{"formula": "ZnO", "case": "(Mg_Zn–Li_Zn) defect complex, charge 0, spin 1/2, about Cs symmetry, nucleus: Mg with 4 O at 1.93 to 1.97 Å, part of the defect, 3.28 Å from the atom with the most spin", "xc": "DD-PBE0 on HSE06 geometries", "²⁵Mg quadrupolar coupling constant C_Q [MHz]": -3.43, "Voronoi spin population of the atom [electrons]": -0.001}